Simulation summary

crystal  system  theory  remark  result
gaseous IrCp(PH3)  name: (cyclopentadienyl)(phosphine)iridium  ωB97M-V//ωB97X-D3(BJ)  -  cation energy change on optimisation from the neutral molecule's geometry -0.32 eV; ΔE for anion relaxation from the neutral equilibrium structure -0.28 eV
amorphous Hf2Si2O5N2  reaction Si-O + HF → Si-F + H-O of one molecule with one Si-O bond, at one 1.68 Å bond picked as typical, with the attacked Si bonded to 2 O and 2 N, and the leaving O to 1 Si and 2 Hf at angles of 92° and 127° to the bond, with the molecule beside it, before it reacts  r2SCAN+rVV10  a learned potential made the glass  Bader charge on Si at the site of attack 3.15 e; Bader charge of the leaving oxygen -1.49 e; Bader charge on the F atom of the molecule -0.82 e; net atomic charge of the transferred H from Bader analysis 0.73 e
Ru(EtCp)2 adsorbed on amorphous HfO2 with 6.7 OH per nm²  not dissociated, surface concentration 0.84E14 cm-2  rev-vdW-DF2//r2SCAN+rVV10  not checked against measurements; one small patch, and a learned potential made the glass  adsorption energy E_ads (negative = exothermic) -1.16 eV
antiparallel bilayer PtSe2 with eclipsed interfacial anions (AbC CbA stacking)  -4% in-plane biaxial strain, sites labeled bottom to top, uppercase for anions and lowercase for cations  r2SCAN+rVV10  not checked against measurements  relative stacking energy (AbC AcB set to zero) 79.92 meV per unit cell; distance from the top atomic plane of the lower layer to the bottom atomic plane of the upper layer 3.857 Å
transfer of one hydrogen atom from adsorbed Mo(NH3) to the Mo/N-terminated β-Mo2N(001) surface to leave adsorbed Mo(NH2)  -  rev-vdW-DF2  the barrier may be too low, as DFT didn't follow the whole path  r(N···H) of the scissile bond in the transition structure 1.43 Å; magnitude of the imaginary frequency at the transition state in the rigid-slab approximation 1266 cm^-1; net Bader charge of the adsorbate at the transition state 0.05 e; ZPE difference between transition state and initial state -0.19 eV
polar orthorhombic (Pca21) HfO2 with Ce on 9.38% of the cation sites  stress-free, one quasi-random Hf29Ce3O64 cell  r2SCAN+rVV10  not checked against measurements  polycrystalline bulk modulus in the Hill approximation 223 GPa; shear modulus (Voigt–Reuss–Hill average) 112 GPa
CCCCO adsorbed on Ru(10-11)  -  r2SCAN+rVV10//rev-vdW-DF2  the same calculation in rev-vdW-DF2 missed its lab check  reaction energy to form it from the gases CH4, H2O and H2 5.78 eV
gaseous AlF2(NH2)  name: amidodifluoroaluminium  B2GP-PLYP-D3(BJ)//ωB97X-D3(BJ)  -  vertical IE 10.75 eV
the reaction CH3OH* + Cl* → CH3O* + HCl* on Ir(111) precovered with 7.8 Cl per nm²  1.03 nm² cell  r2SCAN+rVV10//rev-vdW-DF2  not checked against measurements; the layer rearranges into a higher form than its reference, and a lower one may exist; the search may have missed a lower arrangement of the layer  energy of reaction with all species adsorbed separately 1.21 eV
adsorbate-free (111) surface of CoSi2 with Si/Co/Si as its top three atomic layers  F atom (bonded to Si of the surface) of reacted WF6 (split into F5W (on Co and Si) and F (on Si)), adsorbed at an areal density of 0.91/nm²  r2SCAN+rVV10  other products may be lower  distance from adsorbate F to the bonded surface Si atom 1.62 Å; height above the topmost non-hydrogen atom of the adsorbate-free surface 1.6 Å
tantalum atom replacing molybdenum next to a missing selenium atom in a free-standing 2H-MoSe2 monolayer  -  r2SCAN+rVV10  not checked against measurements  formation energy when neutral (from bcc Ta, bcc Mo and solid Se) 2.49 eV
amorphous indium gallium zinc oxide with an atomic ratio of In:Ga:Zn = 4:1:1  O atom (of those within 4 Å) whose 1s level changes most at an O vacancy (charge +2)  r2SCAN with a full core hole  such values missed their lab check; a learned potential made the glass; some sites include a lasting rearrangement of the glass  SD (1σ) of the shift in O K-edge XANES centroid energy over 16 sites 0.28 eV; shift of the intensity-weighted mean energy of the oxygen K-edge absorption from the same atom's defect-free value, averaged across the 3 sites where the absorber is bound to 2 In and 1 Ga -0.06 eV; shift of the centroid of the O K-edge absorption (relative to the same atom without the defect, mean over the 3 sites where it's bonded to 2 In, 1 Ga and 1 Zn) -0.12 eV; shift of the centroid of the O K-edge absorption (relative to the same atom without the defect, mean over the 3 sites where it's bonded to 3 In) -0.20 eV
otherwise H-covered GaN(0001)  reaction NH3(g) + CH3* → NH2* + CH4(g) (exchange with a surface group; the molecule's H atom bonds to the surface group's C atom, and the rest of the molecule stays on the surface) at a surface B atom next to Ga, H on three top atoms in four, a neighbouring Ga bears H, 1.05 nm² cell  transition-state theory on ωB97M-V//r2SCAN+rVV10  not checked against measurements  log10 of the gas-surface reaction rate in s⁻¹ per free site at a reactant gas pressure of 1 Torr and 700 °C 1.7; log10 of the gas-surface reaction rate in s⁻¹ per free site at a reactant gas pressure of 1 Torr and 900 °C 1.9; log10 of the gas-surface reaction rate in s⁻¹ per free site at a reactant gas pressure of 1 Torr and 1100 °C 2.1; log10 of the rate constant in s⁻¹ from the adsorbed state at 700 °C 2.8; log10 of the rate constant in s⁻¹ from the adsorbed state at 900 °C 4.5; log10 of the rate constant in s⁻¹ from the adsorbed state at 1100 °C 5.8
HfCp(NMe2)3 adsorbed on amorphous Si3N4 with 4.3 NH2 and 4.3 NH per nm²  not dissociated, surface concentration 0.86E14 cm-2  rev-vdW-DF2//r2SCAN+rVV10  not checked against measurements; one small patch, and a learned potential made the glass; the surface is metastable, as it has a lower form  adsorption energy E_ads (negative = exothermic) -0.88 eV
amorphous indium gallium zinc oxide with an atomic ratio of In:Ga:Zn = 5:1:3  O atom (bonded to 3 In and 1 Zn; 2.57 Å from the defect) at an O vacancy holding one H (charge +1; as H on metal; the missing O was bonded to 3 In and 1 Zn; nearest metals Zn at 1.6 Å, In at 2.1 Å, In at 2.6 Å, Zn at 3.0 Å and In at 3.0 Å)  r2SCAN meta-GGA  such values missed their lab check; a learned potential made the glass  nuclear quadrupole coupling constant C_Q of ¹⁷O 2.38 MHz; EFG tensor asymmetry 0.12
the reaction CH2OH* → CHOH* + H* on Ni/Si-terminated NiSi(111)  -  rev-vdW-DF2  this method missed its lab check; the barrier may be too low, as DFT didn't follow the whole path  barrier height from the adsorbed reactant to the transition state 1.22 eV